DFT results

We ran r2SCAN+rVV10 on Cs6PoCl4 (space group Cmcm) and found that its mean atomic volume is 44.7 Å³/atom.
When Zr4AgIn3 (space group I4/mmm) is calculated with r2SCAN, the shear elastic modulus is 39.6 GPa, the Young's modulus (Y) is 105 GPa, the ν is 0.33, the D_calc is 7.94 g/cc, the bulk modulus −V(∂P/∂V) is 103 GPa and the universal anisotropy factor AU is 2.0.